formula; space group; case; functional; remark; result
NaBiF6; R-3; neutral F interstitial, 32-atom cell; hybrid DFT (HSE06); -; "theoretical width of the largest electronic gap close to EF 4.114 eV; theoretical electronic gap between occupied and empty levels 4.114 eV; net spin magnetization integrated over the cell 1 Bohr magnetons; maximum site-projected spin moment 0.565 Bohr magnetons"
BCoNSc(100) slab; P4/nmm, tetragonal; 8.2 Å film; DFT (r2SCAN); -; specific surface energy 2.59 J/m^2
Au3Ag2In4; P3m1; (11-20) surface, 6.7 Å film; WC; doubtful: it includes the strain energy of another functional's geometry; specific surface energy 0.86 J/m^2
Co7Ge3; C2/m, monoclinic; -; hybrid DFT (HSE06); -; "N(E) within ~0.2 eV of EF 0.213 states/eV per atom; spin polarisation in the vicinity of the Fermi level 7.57 %; maximum site-projected spin moment 1.796 Bohr magnetons"
FeNi6Pt2(100) slab; C2/m, monoclinic; 7.7 Å film; EAM (force field); -; specific surface energy 2.45 J/m^2
MnV10(100) slab; C2/m, monoclinic; 13.7 Å film; OFR2; -; workfunction 3.86 eV
BaGaZn; Pnma, orthorhombic; neutral gallium vacancy, 24-atom cell; DFT (r2SCAN); -; "mean outward NN displacement Δr around the defect 0.272 Å; max. displacement of host atoms 0.300 Å"
CoLaO6Po(11-20) slab; P312, trigonal; 10.4 Å film; hybrid DFT (HSE06); -; maximum site-projected spin moment 1.365 Bohr magnetons
Ti4TaAl5; P2/m; neutral Al vacancy (site 1 of 3), 30-atom cell, from the pure elements; DFT (r2SCAN); -; energy of formation 3.09 eV
F6Fr3Lu; I4/m, tetragonal; neutral fluorine vacancy (6-fold site), 30-atom cell, from the pure elements; DFT-PBEsol; doubtful; energy of formation 6.10 eV
ordered PtSe1.5Te0.5; P21/m, monoclinic; sheet, 2 layers; rVV10; -; N(E) within ~0.2 eV of EF 0.293 states/eV per atom
MgRh2Si; P4/mmm, tetragonal; neutral rhodium on the silicon site, 32-atom cell, from the pure elements; DFT (LDA); doubtful: it includes the strain energy of another functional's geometry; energy of formation 2.50 eV
CuZrF6; C2/m; -; r²SCAN+rVV10; doubtful; electron effective mass m* 1.63 m0
InLaOSe2(100) slab; P4/nmm, tetragonal; 8.2 Å film; DFT (r2SCAN); -; IP 4.80 eV
Fe5Ni3PdPt; P4mm, tetragonal; -; hybrid DFT (HSE06); -; theoretical E_gap 0.00 eV
MgSc4Se8Y; R3m, rhombohedral; neutral magnesium on the selenium site (next to 1 Mg and 3 Sc), 28-atom cell, from the pure elements; DFT (r2SCAN); -; energy of formation 5.00 eV
B2FeMn2(101) slab; P4/mbm, tetragonal; 7.7 Å film; hybrid DFT (HSE06); doubtful: it includes the strain energy of another functional's geometry; specific surface energy 2.76 J/m^2
D024 Pt3Ti; -; palladium substituting for platinum (site 1 of 2), 1 in 24; GAM; -; N(E) within ~0.4 eV of EF 0.513 states/eV per atom
Rb2ZrF6; P-3m1; S substituting for F, 1 in 18; SevenNet-0 (machine-learned potential); -; energy of substitution 4.96 eV
AlAuS2(110) slab; P2/c, monoclinic; 12.6 Å film; HISS; -; electron affinity 4.90 eV
CrF8Sc2(110) slab; C2/m, monoclinic; 15.3 Å film; hybrid DFT (HSE06); -; electron affinity 3.59 eV
Al2Sc9Zr; P4/mmm, tetragonal; neutral zirconium on the scandium site (site 3 of 4), 24-atom cell; vdW-DF-cx; -; N(E) within ~0.4 eV of EF 1.312 states/eV per atom
HfZr3Al2; P-3m1; -; hybrid DFT (HSE06); -; "N(E) within ~0.4 eV of EF 0.692 states/eV per atom; modulus of rigidity (Hill average) 62.02 GPa; E_VRH 156.9 GPa; maximum zone-centre vibrational frequency of the computational cell 309.2 cm⁻¹; mixing energy relative to Zr2Al and Hf2Al in the P63/mmc structure -2.705 meV atom⁻¹; VRH Poisson's ratio 0.265"
AuCuZr; P-6m2, hexagonal; -; HISS; -; "N(E) within ~0.2 eV of EF 0.476 states/eV per atom; average Fermi velocity 5.176 10⁵ m/s"
ordered Mg0.25Hg0.75Te(11-20) slab; R3m, rhombohedral; 6.9 Å film; PBEsol+D3(BJ); -; electron affinity 3.68 eV
Hf3Se5Sn2Te5; P1, triclinic; neutral tellurium vacancy (site 3 of 5), 30-atom cell, from the pure elements; TM; doubtful: it includes the strain energy of another functional's geometry; energy of formation 2.42 eV
GeMnTe3; R-3, rhombohedral; sheet, 2 layers; HSE12; -; total magnetic moment per atom 0.80 μB/atom
AuBaS3Sc(110) slab; Cmcm, orthorhombic; 11.3 Å film; DFT-PBEsol; -; specific surface energy 0.51 J/m^2
Al3Ti2(110) slab; P4/m, tetragonal; 4.4 Å film; PET-OMat-S (machine-learned potential); -; specific surface energy 2.04 J/m^2
La3N6W2; I4/mmm, tetragonal; -; N12; -; N(E) within ~0.4 eV of EF 0.412 states/eV per atom
TiNiGe2; P4/nmm; (101) surface, 10.1 Å film; DFT (r2SCAN); -; workfunction 4.80 eV
Co5Fe2Pd5; C2/m, monoclinic; -; DFT (r2SCAN); -; "N(E) within ~0.4 eV of EF 0.693 states/eV per atom; spin polarisation in the vicinity of the Fermi level -65.98 %; maximum site-projected spin moment 3.254 Bohr magnetons"